Crystal & Space group & System & observed & Method & WF [eV] \\
\hline
NaCl-type indium arsenide & - & (210) surface plane & InAs (F-43m): work function 4.55 eV (300 K, photoelectric emission) & r²SCAN+rVV10 & 4.6 \\
Pt₈U & I4/mmm, No. 139 & (411) surface plane & - & r2SCAN & 4.9 \\
CeIn2Bi & P4/mmm & (212) surface & - & r2SCAN & 3.5 \\
Zr₃O & R3̄c, No. 167 & (112̄6) surface plane & - & r2SCAN & 3.2 \\
Ti₈GeSi₇ & P1̄, No. 2 & (111̄) surface plane & - & r2SCAN & 4.0 \\
InY₃Te₂ & Immm, No. 71 & (103) surface plane & - & r²SCAN+rVV10 & 3.5 \\
CuPd₂Zr & Pmmn, No. 59 & (012) surface plane & - & r2SCAN & 4.6 \\
Mo₃Ta₂Si & P6₃/mmc, No. 194 & (112̄2) surface plane & - & r²SCAN+rVV10 & 4.2 \\